Formula; Symmetry; System; Functional; Remark; A_iso(¹⁷⁷Hf) [MHz]; ¹⁷⁷Hf dipolar HFC A_dip (A∥ = A_iso + 2A_dip) [MHz]
wurtzite aluminium nitride; P63mc; Hf-vacancy pair (HfAl–VAl), charge 0, spin 1, about Cs symmetry, nucleus: Hf with 5 N at 1.95 to 2.60 Å, part of the defect, 4.3 Å from the atom with the most spin; PBEsol on HSE06 geometries; the isotropic part lacks core polarization; -1.63; 0.73
ordered Hf0.5Zr0.5O2; Pc; Al-Ti pair (AlHf–TiHf), polar orthorhombic phase, Hf and Zr in alternate (001) planes, charge -2, spin 1/2, about C1 symmetry, nucleus: Hf with 7 O at 2.01 to 2.32 Å, 3.77 Å from the atom with the most spin; DD-PBE0 on HSE06 geometries; "hardly checked against measurements for such a metal; the isotropic part lacks core polarization"; 1.76; 0.22